DFT results

* AlPdRh2 (I4/mmm): DFT-HSE06 theoretical VBM–CBM gap 0.00 eV